Calculated properties

When one HF molecule on free-standing graphene with a divacancy (dissociated and chemisorbed) is calculated with r²SCAN+rVV10 (remark: bonds of the sheet break open; one such state, which may not be the lowest), the greatest distance by which a membrane atom is displaced is 0.77 Å and the net spin moment is 0.00 Bohr magnetons.